Within GGA-PBEsol, the band of the bend of SiH bonded to Ge and two Si (2 modes per cell) at the reacting site before the step Cl* + H* → HCl(g) (at two bonded surface atoms (Ge-Cl and Ge-H)) on Si(110) covered with hydrogen except at the reacting site (computational cell 1.3 nm² in area) (remark: not checked against measurements) is found to have an absolute IR intensity A per cell (E-field perpendicular to the surface) of 1.3 km/mol.
The band of the symmetric C-H stretch of CH3 bonded to Si (8 modes per cell) on α-cristobalite SiO2(101) with 4.9 Si-CH3 per nm² (computational cell 1.6 nm² in area) was studied in rev-vdW-DF2 (remark: not checked against measurements), where its absolute IR intensity A per cell (E-field perpendicular to the surface) equals 9.6 km/mol.